compound, symmetry, case, method, "theoretical direct gap Eg,dir [eV]"
In3ScN4, Pc, on the lattice of In3AlN4, PBEsol, 1.006